Simulation summary

crystal; symmetry; case; theory; remark; result
cubic indium phosphide; F-43m; Heᵢ diffusion, path: the lowest for long-range travel, charge 0; r²SCAN; -; migration energy barrier 0.55 eV
NiAl (nickel monoaluminide); Pm-3m; osmium diffusing by the vacancy mechanism, substitutional on the Ni site, paired with V_Ni; RPBE on r2SCAN geometries; "not checked against measurements; activation energies built on it missed their lab check"; "migration barrier in all three dimensions 3.52 eV; peak energy of the highest impurity–vacancy exchange step, measured from the most strongly bound impurity–vacancy pair 3.52 eV"
ZrSi₂ (zirconium disilicide); Cmcm; Cdᵢ diffusion, c < a < b setting; r²SCAN; not checked against measurements; "Em along [001] 1.06 eV; activation energy for migration within the (010) plane 1.11 eV; upper limit on the migration energy for diffusion in all three dimensions 3.33 eV; transition-state solution energy of Cd, highest saddle, vs. elemental bulk Cd 4.86 eV"
RhAl (rhodium aluminide); Pm-3m; niobium diffusing by the vacancy mechanism, substitutional on the Al site, paired with V_Al; optB86b-vdW on r2SCAN geometries; "not checked against measurements; activation energies built on it missed their lab check"; "migration barrier in all three dimensions 2.87 eV; peak energy of the highest impurity–vacancy exchange step, measured from the most strongly bound impurity–vacancy pair 2.87 eV"
NbSi₂ (niobium disilicide); P6₂22; Ptᵢ diffusion; PBEsol on r2SCAN geometries; not checked against measurements; "Em along [100] 1.52 eV; migration barrier in all three dimensions 1.95 eV; transition-state solution energy of Pt, highest saddle, vs. elemental bulk Pt 3.93 eV"
Mo (molybdenum); Im-3m; bismuth diffusing by the vacancy mechanism, substitutional on the Mo site, paired with V_Mo; RPBE on r2SCAN geometries; not checked against measurements; "migration barrier in all three dimensions 1.79 eV; peak energy of the highest impurity–vacancy exchange step, measured from the most strongly bound impurity–vacancy pair 0.28 eV; binding energy of the solute–vacancy pair (positive values mean binding) 0.98 eV"
Al₈Mo₃; C2/m; Moᵢ defect, lattice parameter β = 101 deg; GGA-PBEsol; "the same calculation in r2SCAN missed its lab check on diffusion in compounds; its lowest form is Mo on Al's site plus Al interstitial; a lower path may exist; the path runs obliquely to this direction"; "migration barrier along c 0.85 eV; Ea of diffusion along [001], formation energy included, stoichiometric material at 300 °C 6.16 eV; saddle-point energy relative to the unreconstructed defect, along c 0.58 eV"
RuAl (ruthenium aluminide); Pm-3m; beryllium diffusing by the vacancy mechanism, substitutional on the Ru site, paired with V_Ru; r²SCAN; "not checked against measurements; an upper bound; activation energies built on it missed their lab check"; "migration barrier in all three dimensions 2.39 eV; peak energy of the highest impurity–vacancy exchange step, measured from the most strongly bound impurity–vacancy pair 2.05 eV"
V_W on the Si-terminated C11b WSi₂(001) surface; -; lowest-energy termination, no surface reconstruction; GGA-PBEsol; "the same calculation in r2SCAN missed its lab check on pure metals' adatoms; a lower path may exist; may not be converged with the cell's size; this ideal face wouldn't be stable in equilibrium"; migration energy barrier 1.88 eV
TiSi2; Cmcm; In migration by the interstitial mechanism, axes a < c < b; RPBE on r2SCAN geometries; "not checked against measurements; a lower, disordered structure isn't counted"; "activation energy for migration within the (010) plane 1.84 eV; migration barrier in all three dimensions 2.32 eV; transition-state solution energy of In, highest saddle, vs. elemental bulk In 7.49 eV"
zinc blende aluminum arsenide; -; vacancy-mediated zinc diffusion on the aluminum sublattice, path: the lowest for long-range travel, charge -4; GGA-PBEsol; "the pair may not be bound; not checked against measurements"; migration energy barrier 1.52 eV
TaSi₂ (tantalum disilicide); P6₂22; potassium diffusing by the vacancy mechanism, substitutional on the Si site, paired with V_Si; PBEsol on r2SCAN geometries; "not checked against measurements; activation energies built on it missed their lab check"; "Em along [001] 2.60 eV; upper limit on the migration energy for diffusion in all three dimensions 2.71 eV; peak energy of the highest impurity–vacancy exchange step, measured from the most strongly bound impurity–vacancy pair 2.35 eV"
diffusion of the pair of substitutional P and a vacancy on Al sites along the coincidence interface of Al3Sc(111) with Ta-terminated WC-type TaN(0001); -; periodic interface cell with 1:4 surface cells, 0° between the lattices, TaN strain -1.6% × -1.6%; r²SCAN; "this method missed its lab check; an idealized interface"; "activation energy for migration along [10-1] 1.16 eV; activation energy for migration along [-12-1] 1.16 eV; lowest activation energy for migration along the boundary minus that in the bulk -0.13 eV; migration barrier in the easiest direction minus the bulk's, plus the segregation energy -0.30 eV"
α-quartz germanium dioxide; -; Mgᵢ diffusion, path: the lowest for long-range travel along one line, charge +2; HSE; not checked against measurements; migration energy barrier 0.08 eV
diffusion of the interstitial F in bulk MnP-type NiSi; -; -; r²SCAN; "not checked against measurements; a path might leave an antisite behind; some host atoms leave their sites in the lowest form"; activation energy for migration 0.68 eV
cubic BAs; F-43m; Co migration by the interstitial mechanism, path: the lowest for long-range travel, charge +1; r²SCAN; not checked against measurements; "migration energy barrier 1.92 eV; pressure derivative of the migration barrier, dE_m/dP 3.9 Å³; lowest slope of migration energy vs. tensile biaxial strain in the (001) plane among hop orientations -63 meV/%; biaxial strain sensitivity of the activation energy for migration, (001) plane, tension positive, signed maximum over orientations -47 meV/%; lower limit over orientations of the slope of hopping barrier versus tensile strain, uniaxial loading along [110] -71 meV/%; maximum strain derivative of the migration barrier over orientations, uniaxial stress along [110] (tensile strain positive) 24 meV/%"
TiC (titanium carbide); Fm-3m; scandium diffusing by the vacancy mechanism, substitutional on the Ti site, paired with V_Ti; PBEsol on r2SCAN geometries; "not checked against measurements; an upper bound; a lower path may be missing; activation energies built on it missed their lab check"; "migration barrier in all three dimensions 6.55 eV; peak energy of the highest impurity–vacancy exchange step, measured from the most strongly bound impurity–vacancy pair 3.99 eV"
Nb (niobium); Im-3m; lithium diffusing by the vacancy mechanism, substitutional on the Nb site, paired with V_Nb; r²SCAN; not checked against measurements; "migration barrier in all three dimensions 0.61 eV; peak energy of the highest impurity–vacancy exchange step, measured from the most strongly bound impurity–vacancy pair 0.30 eV; binding energy of the solute–vacancy pair (positive values mean binding) 0.21 eV"
diffusion of the O vacancy in bulk monoclinic ZrO2; -; in the 0 charge state; r²SCAN; "this method missed its lab check; not relaxed in its magnetic state"; activation energy for migration 1.56 eV
diffusion of the O self-interstitial in bulk rock-salt MgO; -; in the 0 charge state; r²SCAN; this method missed its lab check; activation energy for migration 1.18 eV
Cu (copper); Fm-3m; yttrium diffusing by the vacancy mechanism, substitutional on the Cu site, paired with V_Cu; r²SCAN; not checked against measurements; "migration barrier in all three dimensions 0.88 eV; binding energy of the solute–vacancy pair (positive values mean binding) 0.75 eV"
MoN (molybdenum mononitride); Pnma; Nbᵢ diffusion, cell edges ordered b < c < a; r²SCAN; "not checked against measurements; the perfect host can distort, which makes this less sure"; "Em along [010] 2.56 eV; migration barrier in all three dimensions 2.61 eV; transition-state solution energy of Nb, highest saddle, vs. elemental bulk Nb 9.48 eV; true interstitial energy above the ground-state configuration on a host lattice site 1.67 eV; activation energy for migration as a true interstitial, with no stop on a host atom's site 1.87 eV"
AuAl₂ (purple plague); Fm-3m; gallium diffusing by the vacancy mechanism, substitutional on the Al site, paired with V_Al; r²SCAN; "not checked against measurements; activation energies built on it missed their lab check"; "migration barrier in all three dimensions 1.12 eV; peak energy of the highest impurity–vacancy exchange step, measured from the most strongly bound impurity–vacancy pair 0.88 eV"
3C-silver; -; vacancy-mediated indium diffusion on the silver sublattice, path: the lowest for long-range travel; r²SCAN; -; migration energy barrier 0.64 eV